Formula	Symmetry	Method	Largest on-site spin moment (sphere-integrated) [Bohr magnetons]
ClF6O2Ru	P2/c, No. 13	r2SCAN+rVV10	1.57
MnS2Zr6	P-62m, No. 189	DFT-r2SCAN	2.39